LAK on r2SCAN geometries run on indium zinc oxide (amorphous, 1 In per 5 Zn), O atom (bonded to 2 In and 2 Zn; 3.40 Å from the defect) at an O vacancy holding one H (charge -1; as H on metal; the missing O was bonded to 2 In and 2 Zn; nearest metals Zn at 1.8 Å, In at 2.3 Å, In at 2.4 Å, Zn at 2.7 Å and Zn at 3.6 Å) (remark: such values missed their lab check; a learned potential made the glass; it may ionize in a larger cell; metals trap two of the electrons, and in HSE06 such forms are almost never as stable as charge +1) finished: ¹⁷O C_Q = 2.71 MHz
LAK on r2SCAN geometries run on amorphous indium gallium zinc oxide with an atomic ratio of In:Ga:Zn = 1:3:6, O atom (bonded to 1 In, 1 Ga and 2 Zn; 2.36 Å from the defect) at interstitial H (charge -1; as H on metal; nearest metals Zn at 1.6 Å, Zn at 1.9 Å, Zn at 2.7 Å, Ga at 2.9 Å and Zn at 3.3 Å) (remark: such values missed their lab check; a learned potential made the glass; usually not the lowest form at this charge; includes a lasting rearrangement of the glass) finished: ¹⁷O C_Q = 3.90 MHz
HSE06 on r2SCAN geometries run on indium zinc oxide (amorphous, 5 In per 1 Zn), O atom (bonded to 3 In and 1 Zn; 2.11 Å from the defect) at interstitial H (charge +1; as a hydroxyl; nearest metals Zn at 2.3 Å, Zn at 2.3 Å, In at 2.5 Å, In at 2.6 Å and In at 2.7 Å) (remark: such values missed their lab check; a learned potential made the glass) finished: ¹⁷O C_Q = 2.05 MHz
HSE06 on r2SCAN geometries run on amorphous indium gallium zinc oxide with an atomic ratio of In:Ga:Zn = 10:1:1, O atom (bonded to 4 In; 3.76 Å from the defect) at interstitial H (charge +1; as a hydroxyl; nearest metals In at 2.7 Å, In at 2.7 Å, In at 2.9 Å, Zn at 3.1 Å and In at 3.1 Å) (remark: such values missed their lab check; a learned potential made the glass) finished: ¹⁷O C_Q = 2.00 MHz
DFT (r2SCAN) run on amorphous In-Ga-Zn oxide (In:Ga:Zn = 2:3:1), O atom (bonded to 1 In, 1 Ga and 1 Zn; to 1 In, 2 Ga and 1 Zn without the defect; 3.37 Å from the defect) at an O vacancy holding one H (charge +1; as H on metal; the missing O was bonded to 2 In and 2 Ga; nearest metals Ga at 1.9 Å, Ga at 2.2 Å, In at 2.4 Å, In at 2.4 Å and Zn at 3.5 Å) (remark: such values missed their lab check; a learned potential made the glass) finished: ¹⁷O C_Q = -3.84 MHz, EFG asymmetry parameter η = 0.86
DFT (r2SCAN) run on amorphous indium gallium zinc oxide with an atomic ratio of In:Ga:Zn = 1:4:1, O atom (bonded to 3 Ga; 1.99 Å from the defect) at interstitial H (charge +1; as a hydroxyl; nearest metals Ga at 2.4 Å, Ga at 2.4 Å, Ga at 2.8 Å, Zn at 3.0 Å and Ga at 3.1 Å) (remark: such values missed their lab check; a learned potential made the glass) finished: ¹⁷O C_Q = 3.61 MHz, EFG asymmetry parameter η = 0.54
LAK on r2SCAN geometries run on indium gallium oxide (amorphous, 1 In per 5 Ga), O atom (bonded to 2 In and 1 Ga; 2.87 Å from the defect) at an O vacancy holding one H (charge +1; as H on metal; the missing O was bonded to 1 In and 2 Ga; nearest metals Ga at 1.6 Å, Ga at 2.0 Å, In at 2.5 Å, Ga at 3.3 Å and Ga at 3.6 Å) (remark: such values missed their lab check; a learned potential made the glass) finished: ¹⁷O C_Q = 4.31 MHz
LAK on r2SCAN geometries run on indium zinc oxide (amorphous, 2 In per 1 Zn), O atom (bonded to 3 In; 3.17 Å from the defect) at two interstitial H from a split H2 (charge 0; as one H on metal and a hydroxyl; the metals nearest to either H are Zn at 1.6 Å, Zn at 1.7 Å, In at 2.6 Å, Zn at 2.6 Å and In at 2.6 Å) (remark: such values missed their lab check; a learned potential made the glass) finished: ¹⁷O C_Q = 2.30 MHz
LAK on r2SCAN geometries run on amorphous Ga-Zn oxide (Ga:Zn = 2:1), O atom (bonded to 1 Ga and 2 Zn at 1.82 to 1.92 Å), defect-free, quenched sample 4 (remark: such values missed their lab check; a learned potential made the glass; the sign means little, as η is near 1) finished: ¹⁷O C_Q = -3.74 MHz
LAK on r2SCAN geometries run on amorphous Ga-Zn oxide (Ga:Zn = 1:1), O atom (bonded to 1 Ga and 3 Zn; 3.85 Å from the defect) at an O vacancy with one H 2.2 Å away (charge -1; as H on metal; the missing O was bonded to 1 Ga and 3 Zn; the metals nearest to the vacant site are Ga at 1.5 Å, Zn at 1.7 Å, Zn at 1.8 Å, Zn at 2.0 Å and Ga at 3.3 Å) (remark: such values missed their lab check; a learned potential made the glass; metals trap two of the electrons) finished: ¹⁷O C_Q = -3.05 MHz
HSE06 on r2SCAN geometries run on amorphous indium gallium zinc oxide with an atomic ratio of In:Ga:Zn = 4:1:1, O atom (bonded to 3 In; 2.61 Å from the defect) at an O vacancy with one H 2.5 Å away (charge -1; as H on metal; the missing O was bonded to 4 In; the metals nearest to the vacant site are In at 1.9 Å, In at 2.0 Å, In at 2.0 Å, In at 2.4 Å and In at 3.7 Å) (remark: such values missed their lab check; a learned potential made the glass; the structure isn't a minimum in HSE06; it may ionize in a larger cell; metals trap two of the electrons, and in HSE06 such forms are almost never as stable as charge +1; includes a lasting rearrangement of the glass; the sign means little, as η is near 1) finished: ¹⁷O C_Q = 4.63 MHz
HSE06 on r2SCAN geometries run on amorphous indium gallium zinc oxide with an atomic ratio of In:Ga:Zn = 3:2:1, O atom (bonded to 2 In and 2 Ga; 3.85 Å from the defect) at an O vacancy holding two H (charge 0; as two H on metals; the missing O was bonded to 3 In and 1 Ga; nearest metals In at 2.1 Å, Ga at 2.2 Å, In at 2.4 Å, In at 2.4 Å and Ga at 3.7 Å) (remark: such values missed their lab check; a learned potential made the glass) finished: ¹⁷O C_Q = -1.24 MHz
LAK on r2SCAN geometries run on amorphous Ga₂O₃, O atom (bonded to 3 Ga; to 4 Ga without the defect; 2.36 Å from the defect) at interstitial H (charge -1; as a hydroxyl; nearest metals Ga at 2.3 Å, Ga at 2.3 Å, Ga at 2.4 Å, Ga at 2.5 Å and Ga at 2.9 Å) (remark: such values missed their lab check; a learned potential made the glass; metals trap two of the electrons; includes a lasting rearrangement of the glass) finished: ¹⁷O C_Q = 4.08 MHz
DFT (r2SCAN) run on amorphous In-Ga oxide (In:Ga = 1:2), O atom (bonded to 3 Ga; 2.58 Å from the defect) at an O vacancy (charge +2; the missing O was bonded to 1 In and 2 Ga; nearest metals Ga at 2.0 Å, Ga at 2.3 Å, In at 2.5 Å, Ga at 2.9 Å and Ga at 3.1 Å) (remark: such values missed their lab check; a learned potential made the glass) finished: ¹⁷O C_Q = 5.84 MHz, EFG asymmetry parameter η = 0.25
LAK on r2SCAN geometries run on indium gallium oxide (amorphous, 2 In per 1 Ga), O atom (bonded to 1 In and 2 Ga; 2.28 Å from the defect) at interstitial H (charge -1; as a hydroxyl; nearest metals In at 2.5 Å, In at 2.6 Å, In at 2.7 Å, Ga at 2.8 Å and Ga at 3.1 Å) (remark: such values missed their lab check; a learned potential made the glass; metals trap two of the electrons, and in HSE06 such forms are almost never as stable as charge +1; includes a lasting rearrangement of the glass) finished: ¹⁷O C_Q = 5.24 MHz
r2SCAN with semicore states run on amorphous indium gallium zinc oxide with an atomic ratio of In:Ga:Zn = 1:2:1, O atom (bonded to 2 Ga and 1 Zn at 1.84 to 1.93 Å), defect-free, quenched sample 5 (remark: such values missed their lab check; a learned potential made the glass) finished: ¹⁷O C_Q = 6.21 MHz
DFT (r2SCAN) run on gallium zinc oxide (amorphous, 1 Ga per 2 Zn), O atom (bonded to 2 Ga and 1 Zn; 3.84 Å from the defect) at interstitial H (charge -1; as a hydroxyl; nearest metals Ga at 2.3 Å, Zn at 2.4 Å, Zn at 2.6 Å, Zn at 2.7 Å and Zn at 3.0 Å) (remark: such values missed their lab check; a learned potential made the glass; metals trap two of the electrons, and in HSE06 such forms are almost never as stable as charge +1; includes a lasting rearrangement of the glass) finished: ¹⁷O C_Q = 4.73 MHz, EFG asymmetry parameter η = 0.69
LAK on r2SCAN geometries run on amorphous In-Ga-Zn oxide (In:Ga:Zn = 1:1:2), O atom (bonded to 1 Ga and 3 Zn at 1.87 to 2.06 Å), defect-free, quenched sample 7 (remark: such values missed their lab check; a learned potential made the glass) finished: ¹⁷O C_Q = -2.82 MHz
LAK on r2SCAN geometries run on amorphous In₂O₃, O atom (bonded to 4 In; 3.08 Å from the defect) at an O vacancy (charge 0; the missing O was bonded to 4 In; nearest metals In at 2.0 Å, In at 2.1 Å, In at 2.3 Å, In at 2.8 Å and In at 3.4 Å) (remark: such values missed their lab check; a learned potential made the glass; the structure isn't a minimum in HSE06; it may ionize in a larger cell) finished: ¹⁷O C_Q = -1.35 MHz
LAK on r2SCAN geometries run on amorphous indium gallium zinc oxide with an atomic ratio of In:Ga:Zn = 1:3:2, O atom (bonded to 2 Ga and 2 Zn; to 1 Ga and 3 Zn without the defect; 1.65 Å from the defect) at an O vacancy with one H 3.9 Å away (charge -1; as H on metal; the missing O was bonded to 1 Ga and 3 Zn; the metals nearest to the vacant site are Ga at 1.6 Å, Zn at 1.6 Å, Ga at 2.0 Å, Ga at 3.2 Å and Ga at 3.3 Å) (remark: such values missed their lab check; a learned potential made the glass; it may ionize in a larger cell; metals trap two of the electrons, and in HSE06 such forms are almost never as stable as charge +1; the sign means little, as η is near 1) finished: ¹⁷O C_Q = 2.65 MHz
DFT (r2SCAN) run on amorphous indium gallium zinc oxide with an atomic ratio of In:Ga:Zn = 2:1:3, O atom (neighbours Zn at 1.94 Å (which has 4 O), Zn at 1.97 Å (4 O), In at 2.08 Å (5 O), Zn at 2.47 Å (5 O); 3.86 Å from the defect) at an O vacancy (charge +2; the missing O was bonded to 1 In and 3 Zn; nearest metals Zn at 1.9 Å, Zn at 2.1 Å, In at 2.5 Å, Zn at 2.6 Å and Zn at 3.1 Å) (remark: such values missed their lab check; a learned potential made the glass) finished: ¹⁷O C_Q = 4.41 MHz, EFG asymmetry parameter η = 0.68
LAK on r2SCAN geometries run on amorphous indium gallium zinc oxide with an atomic ratio of In:Ga:Zn = 5:1:3, O atom (bonded to 1 Ga and 3 Zn; 2.87 Å from the defect) at interstitial H (charge +1; as a hydroxyl; nearest metals Zn at 2.3 Å, Zn at 2.4 Å, Zn at 2.6 Å, In at 2.8 Å and Zn at 3.0 Å) (remark: such values missed their lab check; a learned potential made the glass) finished: ¹⁷O C_Q = -1.63 MHz
HSE06 on r2SCAN geometries run on gallium zinc oxide (amorphous, 5 Ga per 1 Zn), O atom (bonded to 3 Ga; 3.98 Å from the defect) at interstitial H (charge -1; as a hydroxyl; nearest metals Ga at 2.3 Å, Ga at 2.5 Å, Ga at 2.6 Å, Zn at 2.7 Å and Ga at 2.9 Å) (remark: such values missed their lab check; a learned potential made the glass; metals trap two of the electrons) finished: ¹⁷O C_Q = 6.38 MHz
DFT (r2SCAN) run on low-density a-InGaZnO₄ (ρ = 5.24 g/cm³), O atom (bonded to 2 In, 1 Ga and 1 Zn; 2.67 Å from the defect) at an O vacancy with one H 2.6 Å away (charge -1; as H on metal; the missing O was bonded to 2 In and 2 Zn; the metals nearest to the vacant site are In at 1.6 Å, In at 2.0 Å, Zn at 2.2 Å, Zn at 2.3 Å and Ga at 3.4 Å) (remark: such values missed their lab check; a learned potential made the glass; metals trap two of the electrons, and in HSE06 such forms are almost never as stable as charge +1) finished: ¹⁷O C_Q = 2.94 MHz, EFG asymmetry parameter η = 0.30